Calculated properties

1. W2MoSiC4 in P3m1, neutral Si-on-Mo antisite, 32-atom cell: SCAN+rVV10 mean density of states in a window of roughly ±0.4 eV centred on E<sub>F</sub> 0.451 states/eV per atom
2. Fe1 S6 Ti3 in P-31c, No. 163, neutral iron self-interstitial, relative to the pure elements, supercell of 40 atoms: DFT-PBEsol defect formation energy 0.09 eV